Calculated properties

PBE run on TiSiC2 (space group P63mc), (10-10) surface, 14.0 Å film finished: ionisation energy = 4.8 eV
PET-OMAD-S (machine-learned potential) run on TiZrGe2Si2 (space group No. 22) finished: lowest optical-branch frequency at the BZ center (negative for an imaginary mode) = 116.4 1/cm
HSE06@PBE run on PtSnS4 (space group No. 12), 2D slab, 4 monolayers finished: theoretical direct gap Eg,dir = 1.694 eV
PBEsol run on Re2SiGe(100) (space group No. 4), thickness t = 14.5 Å finished: mean nearest-neighbor separation = 2.454 Å, geometric slab thickness excluding atomic radii = 13.47 Å, shortest interatomic distance d_min = 2.397 Å
PBE run on CoPdNi (space group I4mm), (100) surface, 5.3 Å film finished: mean nearest-neighbor separation = 2.417 Å, geometric slab thickness excluding atomic radii = 3.813 Å, shortest interatomic distance d_min = 2.263 Å
PBEsol run on PbSn5La8 (space group No. 82) finished: density of states within about 0.4 eV of the Fermi energy = 0.699 states/eV per atom, ΔH_mix relative to La4Pb3 (I-43d) and La4Sn3 (I-43d) = -0.062 meV/atom
PBEsol+D3 run on Al4B2P5N (space group No. 1) finished: conduction-band effective mass = 0.47 m_0
PBEsol run on GaZn2Zr (space group No. 123), neutral Zn_Ga, 32 atoms per supercell, pure elements as reference (remark: doubtful) finished: formation enthalpy = 0.7 eV
r2SCAN run on AlGa2InO6 (space group No. 146), Ge_Al, 1 out of 4 finished: unit-cell edge length a = 5.103 Å, cell parameter along the c axis = 13.73 Å, average of the 6 shortest interatomic distances from the doping site = 1.938 Å, ΔV/V (per-atom volumes) = 1.931 %
PBE run on PbSb2O6-type SrSb2O6(11-20) (space group No. 162), thickness t = 10.7 Å finished: mean nearest-neighbor separation = 2.040 Å, geometric slab thickness excluding atomic radii = 10.12 Å, shortest interatomic distance d_min = 1.867 Å
PBE run on Al8TiTa(110) (space group No. 10), thickness t = 10.2 Å finished: mean nearest-neighbor separation = 2.702 Å, geometric slab thickness excluding atomic radii = 9.095 Å, shortest interatomic distance d_min = 2.644 Å
PBEsol+D3 run on 4H-SiC(10-10), 10.7 Å film with H-terminated surfaces finished: surface energy referenced to the bulk and molecular H2 = 0.088 J/m^2